Simulation summary

[DFT (PBEsol)] Cu2HgSnTe4 (Pnma): mean atomic volume = 29.1 Å³/atom
[r2SCAN meta-GGA] Mg2N2Sr (P-3m1), (0001) face: surface energy = 1.06 J m-2
[r2SCAN meta-GGA] CsFePtSc4Te2 (P4/mmm): mass per unit volume = 5.55 g/cm³, energy relative to competing phases = 80 meV atom⁻¹, E_coh per atom = 4.48 eV per atom, D(EF) = 0.34 per eV per atom
[DFT (PBEsol)] CdMgP2Sr (Cm): shear modulus G = 41 GPa, Young's modulus E = 99 GPa
[rev-vdW-DF2] BiSe2 (P-3m1): formation energy per atom = -0.18 eV per atom
[r²SCAN+rVV10] CsTa8Te12 (P-1): formation energy per atom = -0.46 eV per atom
[r2SCAN meta-GGA] C2LiS2TaTiZr (P6_3mc): formation energy per atom = -1.24 eV per atom
[r2SCAN meta-GGA] Al3Cd2Cu3Se2Te8Zn2 (C2): energy relative to competing phases = 33 meV atom⁻¹
[r2SCAN meta-GGA] AgO4Tc (I4_1/amd): magnetization M = 0.00 μ_B/atom
[HSEsol] CdLaLiO6Te (Pc): magnetization M = 0.00 μ_B/atom
[HSE06 hybrid DFT] AsGaO4 (C222_1): theoretical min. direct gap = 5.44 eV, bandgap calculated with spin–orbit coupling (SOC) = 5.44 eV
[r2SCAN meta-GGA] Hf2Os3Si (P6_3/mmc): mass per unit volume = 16.55 g/cm³, energy relative to competing phases = 165 meV atom⁻¹, E_coh per atom = 7.50 eV per atom, D(EF) = 0.91 per eV per atom
[r2SCAN meta-GGA] Cs8W3TeO16 (Pm): magnetization M = 0.00 μ_B/atom
[r²SCAN+rVV10] B2O6S (Ibam): magnetization M = 0.00 μ_B/atom
[r2SCAN meta-GGA] CNbTa (P-3m1): incompressibility = 250 GPa
[r2SCAN meta-GGA] pyrochlore Lu2O7Pt2, (110) face: E_vac − E_VBM = 4.66 eV